Simulation summary

At the HSE06 hybrid DFT level, HfTiNb2Si4 (space group No. 47) shows a formation energy per atom of -0.46 eV atom⁻¹. At the LDA (VWN) level, HfTeSe4 (space group No. 12) shows a theoretical lowest direct bandgap of 0.561 eV. At the HSE06+D3(BJ) level, C28H20N2O2S2 (space group No. 14) (at 1 GPa) shows a theoretical electronic band gap of 1.72 eV. At the r²SCAN+D3(BJ) level, Sn2HfS4Se2 (space group C2/m) shows a volume of 24.2 Å^3/atom. At the PBE0 level, Au2AlBSe4 (space group No. 82) shows a theoretical electronic band gap of 1.97 eV. At the HSE06 hybrid DFT level, VZr5C6 (space group No. 12) shows a theoretical electronic band gap of 0.00 eV. At the PBEsol+DMFT level, Ru13Ir3 (space group No. 123) shows a long-time d-shell moment in the paramagnet (maximum over sites) of 0.576 Bohr magnetons, a largest instantaneous d-electron local moment of 1.669 Bohr magnetons and an effective mass enhancement of 1.742. According to r2SCAN meta-GGA, HfZr3Pb2As2 (space group P-6m2) has a crystallographic density D_x of 9.269 g/cm3, an average nearest-neighbour interatomic distance of 2.756 Å, a lattice constant a of 3.841 Å and a length of lattice vector c of 28.51 Å. At the PET-OMat-S (machine-learned potential) level, Hf3NbN (space group No. 221) shows a bulk modulus K of 161 GPa. According to DFT (PBEsol), SrCoSb (space group No. 194) (on the lattice of SrPdSb) has a C13 of 25.38 GPa, a C33 of 47.11 GPa, a C44 of 25.25 GPa, a maximum spin magnetic moment on a single atom of 1.323 Bohr magnetons, a Poisson's ratio (Voigt–Reuss–Hill average) of 0.247 and a longitudinal wave speed c_L in a polycrystal of 3.512 km/s. At the PBEsol+SOC level, hexagonal tungsten monocarbide shows a theoretical electronic band gap of 0.00 eV. As measured, WC (P-6m2) has a band gap of 0 eV (a metal, no gap). At the CHGNet 0.3.0 (machine-learned potential) level, Pb2ZnWO6 (lead zinc tungstate) (space group No. 225) (remark: without LO-TO splitting) shows a highest phonon wavenumber at q = 0 (without LO–TO splitting) of 811 cm⁻¹. According to r2SCAN meta-GGA, Y4Hf2As5P (space group No. 8) (-1.2% uniaxial strain along [010]) has a volume of 22.2 Å^3/atom. According to WC, monoclinic yttrium sesquioxide (space group No. 12) (at 10 GPa) has a theoretical electronic band gap of 4.07 eV. As measured, Y2O3 (cubic, Ia-3) at ambient pressure has a band gap of 5.6 eV. At the DFT (PBEsol) level, Rb2SiSb2 (space group Ibam) (remark: doubtful) shows a static dielectric constant ε_0 of 11.9. At the r2SCAN meta-GGA level, YSe (space group F-43m) shows a longitudinal wave speed c_L in a polycrystal of 3.947 km/s, a polycrystalline shear wave velocity of 1.439 km/s and a Debye temperature from elastic constants of 152.6 K. According to AM05, FePd2Ni5 (space group I4/mmm) (at 6 GPa) has a density of states N(E) averaged over approximately E_F ± 0.2 eV of 0.910 states/eV per atom, a spin polarization near the Fermi level of -57.53 % and a maximum spin magnetic moment on a single atom of 2.800 Bohr magnetons. At the MACE-MPA-0 (machine-learned potential) level, Mg3Be4STe6 (space group No. 160) shows a lowest optical phonon frequency at Γ (imaginary shown as negative) of 24.84 cm⁻¹. According to PET-OMat-S (machine-learned potential), Ag2HgSnSe2Te2 (space group No. 5) has a lowest optical phonon frequency at Γ (imaginary shown as negative) of 19.27 cm⁻¹. At the r²SCAN+rVV10 level, SrHfPb2O6 (space group No. 216) shows a CBM effective mass of 0.37 m0. According to LAK, TiPt2Al (space group No. 123) (on the lattice of TiCu2Al) has a density of states N(E) averaged over approximately E_F ± 0.2 eV of 0.761 states/eV per atom and an average Fermi velocity of 3.843 10⁵ m/s. At the GLLB-SC level, In3Ga2AlP6 (space group No. 6) shows a CBM effective mass of 0.14 m0. At the r2SCAN meta-GGA level, TiPt3Au2 (space group No. 65) shows a volume of 15.9 Å^3/atom. At the PET-OMAD-S (machine-learned potential) level, P9Se4S2 (space group No. 2) shows a volume of 20.7 Å^3/atom. At the HSE06+D3 level, Sc2Sb2Se3Te3 (space group No. 6) (at 2 GPa) shows a volume of 26.5 Å^3/atom. According to LAK, CdInAlSe4 (space group No. 82) (remark: doubtful: it includes the strain energy of another functional's geometry) has a formation energy per atom of -0.87 eV atom⁻¹. According to LAK, Fe2Pd3Ni3 (space group No. 6) (+1.5% biaxial strain in the (001) plane) has a magnetization M of 1.18 μ_B/atom. At the HSE06 hybrid DFT level, Ti2CoPd2Si4 (space group P-3m1) (-0.8% uniaxial strain along [11-20]) shows a volume of 15.3 Å^3/atom. At the EAM (force field) level, Co2NiPd (space group P4/nmm) (remark: without LO-TO splitting) shows a highest phonon wavenumber at q = 0 (without LO–TO splitting) of 303 cm⁻¹. According to DFT (PBEsol), SrCu2O4 (space group I41/a) has a formation energy per atom of -1.36 eV atom⁻¹. According to DFT (PBEsol), Al2Ga3N3As2 (space group C2) (-3% biaxial strain in the (001) plane) has a directional harmonic mean hole mass ⟨1/m_h*⟩⁻¹ of 1.212 m0, a strain energy per atom of 18.64 meV atom⁻¹ and a direction-averaged in-plane stress σ_ip (positive for tension) of -6.876 GPa. According to TPSS, HfPtS3Te (space group No. 156) (+1.5% uniaxial strain along [0001]) (remark: doubtful) has a directional harmonic mean hole mass ⟨1/m_h*⟩⁻¹ of 1.939 m0.